Po (space group R-3m), (0001) surface, 12.6 Å film by SG4 → electron work function 4.28 eV
Mo2As3 (space group P21/m), (100) surface, 12.0 Å film by TM → electron work function 5.07 eV
PdTa4 (space group Fmmm, no. 69), (001) facet, film thickness 11.1 Å by DFT (PBEsol) → electron work function 4.97 eV
YNbN2 (space group Pnma), (100) surface, 11.2 Å film by DFT (PBEsol) → electron work function 3.85 eV
AlGa2Pd2, slab model of the (10-10) surface, around 11 Å in thickness, indices relative to the ordered structure's axes, outermost Ga exchanged for Zn by DFT (PBEsol) → electron work function 4.48 eV
PdPt3Ge2 (space group Pmc21), (110) surface, 9.9 Å film by EV93 → electron work function 4.24 eV
Pd2Te2SeS (space group P3m1), sheet, 3 layers by rVV10 (remark: doubtful) → electron work function 6.12 eV
HfO4V (space group P21/c, no. 14), (001) facet, film thickness 14.6 Å by DFT (PBEsol) → electron work function 5.08 eV